Calculated properties

Compound	Case	Functional	Remark	Result
amorphous In-Ga-Zn-O (In:Ga:Zn = 3:1:2)	O atom (bonded to 2 In and 1 Ga at 1.90 to 2.22 Å), non-defective cell, melt-quench realization 5	r2SCAN	such values missed their lab check; a learned potential made the glass; the sign means little, as η is near 1	¹⁷O QCC (C_Q) -3.31 MHz; asymmetry η_Q of the quadrupole coupling tensor 0.92
amorphous InGaZnO4 of low density (5.24 g/cm³)	O atom (bonded to 2 In and 1 Zn; 3.41 Å from the defect) at an O vacancy holding one H (charge -1; as H on metal; the missing O was bonded to 1 In, 1 Ga and 1 Zn; nearest metals In at 1.5 Å, Ga at 1.7 Å, Zn at 1.9 Å, Zn at 3.4 Å and Zn at 3.4 Å)	LAK on r2SCAN geometries	such values missed their lab check; a learned potential made the glass; metals trap two of the electrons, and in HSE06 such forms are almost never as stable as charge +1	¹⁷O QCC (C_Q) 4.48 MHz